Within G0W0@ωB97X-D3(BJ)//ωB97X-D3(BJ), gaseous Si(NMe2)2(OiPr) (name: bis(dimethylamido)(isopropoxo)silicon) (remark: not checked against measurements) is found to have a negative of the energy of occupied level 25 relative to vacuum, counted from the highest, degenerate levels grouped of 27.5 eV and a negative of the energy of occupied level 26 relative to vacuum, counted from the highest, degenerate levels grouped of 30.6 eV. gaseous Rh(acac)(chd) (name: (acetylacetonato)(1,3-cyclohexadiene)rhodium) was studied in G0W0@ωB97X-D3(BJ)//ωB97X-D3(BJ) (remark: not checked against measurements), where its negative of the energy of occupied level 25 relative to vacuum, counted from the highest, degenerate levels grouped equals 17.2 eV, its negative of the energy of occupied level 26 relative to vacuum, counted from the highest, degenerate levels grouped equals 17.2 eV, its negative of the energy of occupied level 27 relative to vacuum, counted from the highest, degenerate levels grouped equals 19.0 eV, its negative of the energy of occupied level 28 relative to vacuum, counted from the highest, degenerate levels grouped equals 19.6 eV, its negative of the energy of occupied level 29 relative to vacuum, counted from the highest, degenerate levels grouped equals 20.1 eV and its negative of the energy of occupied level 30 relative to vacuum, counted from the highest, degenerate levels grouped equals 22.3 eV. Within G0W0@ωB97X-D3(BJ)//ωB97X-D3(BJ), gaseous GaMe(dmae) (name: (2-dimethylaminoethoxo)(methyl)gallium) (remark: not checked against measurements) is found to have a negative of the energy of occupied level 25 relative to vacuum, counted from the highest, degenerate levels grouped of 23.8 eV, a negative of the energy of occupied level 26 relative to vacuum, counted from the highest, degenerate levels grouped of 24.0 eV, a negative of the energy of occupied level 27 relative to vacuum, counted from the highest, degenerate levels grouped of 24.7 eV, a negative of the energy of occupied level 28 relative to vacuum, counted from the highest, degenerate levels grouped of 24.7 eV, a negative of the energy of occupied level 29 relative to vacuum, counted from the highest, degenerate levels grouped of 29.1 eV and a negative of the energy of occupied level 30 relative to vacuum, counted from the highest, degenerate levels grouped of 29.9 eV. gaseous iPr-fmd (name: the neutral radical of the N,N'-diisopropylformamidinato ligand) was studied in G0W0@ωB97X-D3(BJ)//ωB97X-D3(BJ) (remark: not checked against measurements), where its negative of the energy of occupied level 25 relative to vacuum, counted from the highest, degenerate levels grouped equals 27.3 eV and its negative of the energy of occupied level 26 relative to vacuum, counted from the highest, degenerate levels grouped equals 29.2 eV.